Computed values

Calculations on MgCd2As2 in P42/nmc (temperature: 300) with Boltzmann equation in PET-MAD, on a structure that the potential relaxed and DFT didn't yield a mean ratio of phonon linewidth to phonon frequency at 300 K from the Boltzmann equation with MLIP force constants of 17.72 %.
With Boltzmann equation in PET-MAD, on a structure that the potential relaxed and DFT didn't, we obtain for CsCuTeI6 in No. 1 (temperature: 300) a mean ratio of phonon linewidth to phonon frequency at 300 K from the Boltzmann equation with MLIP force constants of 12.54 %.
With Boltzmann equation in PET-MAD, on a structure that the potential relaxed and DFT didn't, we obtain for potassium pentavanadate in No. 157 (temperature: 300) a mean ratio of phonon linewidth to phonon frequency at 300 K from the Boltzmann equation with MLIP force constants of 12.44 %.
With Boltzmann equation in PET-MAD, on a structure that the potential relaxed and DFT didn't, we obtain for K3CuO2 in No. 92 (temperature: 300) a mean ratio of phonon linewidth to phonon frequency at 300 K from the Boltzmann equation with MLIP force constants of 11.48 %.